Calculated properties

Q: What does harmonic transition-state theory on optB88-vdW//rev-vdW-DF2 give for the reaction CH3CH2OH* → CH3CHOH* + H* on Ru(0001) (remark: the same calculation in rev-vdW-DF2 missed its lab check on barriers)?
A: The log10 k_fwd (s⁻¹) at 200 °C is 5.6, the log10 k_fwd (s⁻¹) at 300 °C is 6.8, the log10 k_fwd (s⁻¹) at 400 °C is 7.6, the log10 of the reverse rate constant in s⁻¹ at 300 °C, per site at unit coverages is 6.1 and the log10 of the fraction of gas-phase collisions with the surface that lead to reaction at 300 °C is -2.2.

Q: What does harmonic transition-state theory on r²SCAN+rVV10//rev-vdW-DF2 give for HCOOH* → COOH* + H* on Mo(110) precovered with 6.2 O/nm² (simulation cell of 1.12 nm² in the surface plane) (remark: the same calculation in rev-vdW-DF2 missed its lab check on clean surfaces' barriers; the layer rearranges into a higher form than its reference, and a lower one may exist; the barrier may be too high, as the path starts above the reactants' lowest state)?
A: The log10 k_fwd (s⁻¹) at 200 °C is 10.3, the log10 k_fwd (s⁻¹) at 300 °C is 10.9 and the log10 k_fwd (s⁻¹) at 400 °C is 11.3.